Calculated properties

| crystal | space group | functional | density of states within about 0.2 eV of the Fermi energy [states/eV per atom] | average band velocity magnitude at E_F [10⁵ m/s] | Hill shear modulus [GPa] | modulus of elasticity (Hill average) [GPa] | ν (Hill average) | speed of sound (longitudinal, polycrystalline) [km/s] |
|---|---|---|---|---|---|---|---|---|
| orthorhombic CaNiC₂ | Amm2 | DFT (PBEsol) | 0.178 | 2.072 | 79.85 | 196.7 | 0.232 | 7.392 |